DFT results

| formula | space group | case | theory | remark | ¹⁹⁵Pt hyperfine A-tensor eigenvalue closest to zero [MHz] | principal component of A(¹⁹⁵Pt) with the middle absolute value [MHz] | largest-magnitude principal ¹⁹⁵Pt HFCC [MHz] | core-polarization part of the isotropic ¹⁹⁵Pt hyperfine coupling [MHz] |
|---|---|---|---|---|---|---|---|---|
| diamond cubic Si | Fd-3m | Pt on Si's site next to interstitial O, charge +1, spin 1/2, about Cs symmetry, nucleus: Pt with 4 Si at 2.33 to 2.37 Å, part of the defect and with the most spin | HSE06 | transition-metal guests' couplings missed their lab check; probably depends on the cell's size; much of the isotropic part may be the PAW potential's error; the orbital term is left out, and may be large | 48.9 | -521 | -600 | -56.6 |